DFT results

## BaPt2Al2 in P4/nmm
DFT-r2SCAN results
⟨σ_abs⟩/V over the 700–1350 nm band for a small sphere in H₂O: 4.7 μm² per μm³
⟨σ_abs⟩/V over the 400–700 nm band for a small sphere in H₂O: 31.0 μm² per μm³

## Li2NiGe in F-43m, wavelength: 633, thickness: 10
DFT-PBEsol results
⟨σ_abs⟩/V over the 700–1350 nm band for a small sphere in H₂O: 5.6 μm² per μm³
mean imaginary relative permittivity ε″ due to interband transitions in the 800–2500 nm range: 12.8

## Y2C in R-3m, wavelength: 633, thickness: 10
DFT-PBEsol results
⟨σ_abs⟩/V over the 700–1350 nm band for a small sphere in H₂O: 9.5 μm² per μm³
mean imaginary relative permittivity ε″ due to interband transitions in the 800–2500 nm range: 13.8

## Mg5Ga3Sn in Amm2
DFT-r2SCAN results
⟨σ_abs⟩/V over the 700–1350 nm band for a small sphere in H₂O: 2.8 μm² per μm³
⟨σ_abs⟩/V over the 400–700 nm band for a small sphere in H₂O: 8.6 μm² per μm³

## Pt8Si in Cmmm
DFT-r2SCAN results
⟨σ_abs⟩/V over the 700–1350 nm band for a small sphere in H₂O: 3.0 μm² per μm³
⟨σ_abs⟩/V over the 400–700 nm band for a small sphere in H₂O: 15.3 μm² per μm³

## BaPt2Cd2 in I4/mmm
DFT-r2SCAN results
⟨σ_abs⟩/V over the 700–1350 nm band for a small sphere in H₂O: 8.6 μm² per μm³
⟨σ_abs⟩/V over the 400–700 nm band for a small sphere in H₂O: 16.8 μm² per μm³

## SrNiZnSi in Cmcm
DFT-r2SCAN results
⟨σ_abs⟩/V over the 700–1350 nm band for a small sphere in H₂O: 6.8 μm² per μm³
⟨σ_abs⟩/V over the 400–700 nm band for a small sphere in H₂O: 32.2 μm² per μm³

## Nb2PdAl3 in P6_3/mmc
r2SCAN+rVV10 results
⟨σ_abs⟩/V over the 700–1350 nm band for a small sphere in H₂O: 4.6 μm² per μm³
⟨σ_abs⟩/V over the 400–700 nm band for a small sphere in H₂O: 14.3 μm² per μm³

## CaIn7Sn in Cm
DFT-r2SCAN results
⟨σ_abs⟩/V over the 700–1350 nm band for a small sphere in H₂O: 1.6 μm² per μm³
⟨σ_abs⟩/V over the 400–700 nm band for a small sphere in H₂O: 7.7 μm² per μm³

## ScTiNi2Si2 in P2_1/m
DFT-r2SCAN results
⟨σ_abs⟩/V over the 700–1350 nm band for a small sphere in H₂O: 4.6 μm² per μm³
⟨σ_abs⟩/V over the 400–700 nm band for a small sphere in H₂O: 15.3 μm² per μm³

## LiPtSb in P63mc
DFT-r2SCAN results
⟨σ_abs⟩/V over the 700–1350 nm band for a small sphere in H₂O: 5.0 μm² per μm³
⟨σ_abs⟩/V over the 400–700 nm band for a small sphere in H₂O: 30.3 μm² per μm³

## Sr3Pd3CdAs4 in Pmmm
DFT-r2SCAN results
⟨σ_abs⟩/V over the 700–1350 nm band for a small sphere in H₂O: 9.3 μm² per μm³
⟨σ_abs⟩/V over the 400–700 nm band for a small sphere in H₂O: 15.2 μm² per μm³

## Lu3MgPd4 in Im-3m
DFT-r2SCAN results
⟨σ_abs⟩/V over the 700–1350 nm band for a small sphere in H₂O: 3.0 μm² per μm³
⟨σ_abs⟩/V over the 400–700 nm band for a small sphere in H₂O: 38.8 μm² per μm³

## HgGe3Te4 in Pm-3m
r2SCAN+rVV10 results
⟨σ_abs⟩/V over the 700–1350 nm band for a small sphere in H₂O: 1.6 μm² per μm³
⟨σ_abs⟩/V over the 400–700 nm band for a small sphere in H₂O: 7.7 μm² per μm³

## LiPtBi in F-43m
DFT-r2SCAN results
⟨σ_abs⟩/V over the 700–1350 nm band for a small sphere in H₂O: 4.4 μm² per μm³
⟨σ_abs⟩/V over the 400–700 nm band for a small sphere in H₂O: 38.3 μm² per μm³

## Lu2Rh3Pt in R-3m, wavelength: 633, thickness: 10
DFT-PBEsol results
⟨σ_abs⟩/V over the 700–1350 nm band for a small sphere in H₂O: 3.6 μm² per μm³
mean imaginary relative permittivity ε″ due to interband transitions in the 800–2500 nm range: 53.5

## PdGa2 in Fm-3m
DFT-r2SCAN results
⟨σ_abs⟩/V over the 700–1350 nm band for a small sphere in H₂O: 1.7 μm² per μm³
⟨σ_abs⟩/V over the 400–700 nm band for a small sphere in H₂O: 20.5 μm² per μm³

## Sc2SnC MAX phase
DFT-r2SCAN results
⟨σ_abs⟩/V over the 700–1350 nm band for a small sphere in H₂O: 4.9 μm² per μm³
⟨σ_abs⟩/V over the 400–700 nm band for a small sphere in H₂O: 18.0 μm² per μm³

## B2 ScRu in Pm-3m
DFT-r2SCAN results
⟨σ_abs⟩/V over the 700–1350 nm band for a small sphere in H₂O: 10.1 μm² per μm³
⟨σ_abs⟩/V over the 400–700 nm band for a small sphere in H₂O: 15.3 μm² per μm³

## PdTe3Se2 in P-3m1
r2SCAN+rVV10 results
⟨σ_abs⟩/V over the 700–1350 nm band for a small sphere in H₂O: 2.5 μm² per μm³
⟨σ_abs⟩/V over the 400–700 nm band for a small sphere in H₂O: 11.5 μm² per μm³

## Sr3CaPd in Pm-3m
DFT-r2SCAN results
⟨σ_abs⟩/V over the 700–1350 nm band for a small sphere in H₂O: 5.8 μm² per μm³
⟨σ_abs⟩/V over the 400–700 nm band for a small sphere in H₂O: 61.2 μm² per μm³

## Nb2MoSn in P4_2/mmc
DFT-r2SCAN results
⟨σ_abs⟩/V over the 700–1350 nm band for a small sphere in H₂O: 3.6 μm² per μm³
⟨σ_abs⟩/V over the 400–700 nm band for a small sphere in H₂O: 9.5 μm² per μm³

## Cd6As in P4/mmm
r2SCAN+rVV10 results
⟨σ_abs⟩/V over the 700–1350 nm band for a small sphere in H₂O: 3.1 μm² per μm³
⟨σ_abs⟩/V over the 400–700 nm band for a small sphere in H₂O: 12.0 μm² per μm³

## Pt2PdSi in Cmcm
DFT-r2SCAN results
⟨σ_abs⟩/V over the 700–1350 nm band for a small sphere in H₂O: 5.5 μm² per μm³
⟨σ_abs⟩/V over the 400–700 nm band for a small sphere in H₂O: 18.4 μm² per μm³

## RePt6Cu2 in P-3m1
r2SCAN+rVV10 results
⟨σ_abs⟩/V over the 700–1350 nm band for a small sphere in H₂O: 2.4 μm² per μm³
⟨σ_abs⟩/V over the 400–700 nm band for a small sphere in H₂O: 12.1 μm² per μm³

## YPt2 in Fd-3m
r2SCAN+rVV10 results
⟨σ_abs⟩/V over the 700–1350 nm band for a small sphere in H₂O: 5.1 μm² per μm³
⟨σ_abs⟩/V over the 400–700 nm band for a small sphere in H₂O: 11.1 μm² per μm³

## Sc2Ru6C in Fm-3m, wavelength: 633, thickness: 10
DFT-r2SCAN results
⟨σ_abs⟩/V over the 700–1350 nm band for a small sphere in H₂O: 3.8 μm² per μm³
mean imaginary relative permittivity ε″ due to interband transitions in the 800–2500 nm range: 60.1

## BaRu2Sb2 in I4/mmm
DFT-r2SCAN results
⟨σ_abs⟩/V over the 700–1350 nm band for a small sphere in H₂O: 6.7 μm² per μm³
⟨σ_abs⟩/V over the 400–700 nm band for a small sphere in H₂O: 19.0 μm² per μm³

## NaIr2B2 in Fddd
DFT-r2SCAN results
⟨σ_abs⟩/V over the 700–1350 nm band for a small sphere in H₂O: 7.6 μm² per μm³
⟨σ_abs⟩/V over the 400–700 nm band for a small sphere in H₂O: 14.2 μm² per μm³

## Heusler LuNi2Sn
r2SCAN+rVV10 results
⟨σ_abs⟩/V over the 700–1350 nm band for a small sphere in H₂O: 5.8 μm² per μm³
⟨σ_abs⟩/V over the 400–700 nm band for a small sphere in H₂O: 19.7 μm² per μm³

## Zr5Ag4 in I4/mmm
DFT-r2SCAN results
⟨σ_abs⟩/V over the 700–1350 nm band for a small sphere in H₂O: 5.2 μm² per μm³
⟨σ_abs⟩/V over the 400–700 nm band for a small sphere in H₂O: 13.2 μm² per μm³

## BaPt2In2 in I4/mmm
DFT-r2SCAN results
⟨σ_abs⟩/V over the 700–1350 nm band for a small sphere in H₂O: 6.6 μm² per μm³
⟨σ_abs⟩/V over the 400–700 nm band for a small sphere in H₂O: 24.0 μm² per μm³